First-principles data

r2SCAN predicts that Ti5Ir4Cu (P4/mmm) has a λ_dip (reflectance) of 650 nm and a reflectance R(λ_dip) of 39 %.
r2SCAN gives NiScSi2 (Immm, No. 71) a mean imaginary part of the interband dielectric function from 800 to 2500 nm of 26.